DFT results

We ran DFT (r2SCAN) on the (001) Ga3NiMg3 surface [C2/m] (without spin polarization) and found that its WF is 4.0 eV.